First-principles data

crystal	symmetry	system	functional	result
Ti3NbMn4	Pmmm	Ta substituting for Ti (14-fold site), 1 in 12	HSE06 hybrid DFT	electronic DOS in a window of about ±0.4 eV centered on the Fermi energy 0.797 states/eV per atom
Ti4CoSn	P4/mcc, #124	aluminum incorporated on the tin sublattice (AlSn), 1 in every 4 substituted	r2SCAN meta-GGA	electronic DOS in a window of about ±0.4 eV centered on the Fermi energy 1.226 states/eV per atom
InB4N4P	R3m, #160	neutral phosphorus vacancy (VP), simulation box of 40 atoms	r2SCAN meta-GGA	electronic DOS in a window of about ±0.4 eV centered on the Fermi energy 0.104 states/eV per atom
Ti3CuZn2	P4/mmm, #123	neutral titanium vacancy (VTi) (next to 4 Cu, 4 Ti and 4 Zn), simulation box of 24 atoms	r2SCAN meta-GGA	electronic DOS in a window of about ±0.4 eV centered on the Fermi energy 1.103 states/eV per atom
Sc5CoZn4	P4/mmm, #123	-	r2SCAN meta-GGA	electronic DOS in a window of about ±0.4 eV centered on the Fermi energy 0.667 states/eV per atom; spin polarization around the Fermi energy 4.45 %; largest atomic spin magnetic moment 1.409 μ_B
Y3Ru2Al9	Immm, #71	gallium incorporated on the aluminum sublattice (GaAl) (8-fold site), 1 in every 18 substituted	BEEF-vdW	electronic DOS in a window of about ±0.4 eV centered on the Fermi energy 0.424 states/eV per atom
Zr2PdAl3	P63/mmc, #194	-	r2SCAN+D3(BJ)-ATM+SOC	electronic DOS in a window of about ±0.4 eV centered on the Fermi energy 0.806 states/eV per atom
Sr2PdCu3Sn4	C222, #21	-	EV93	electronic DOS in a window of about ±0.4 eV centered on the Fermi energy 0.448 states/eV per atom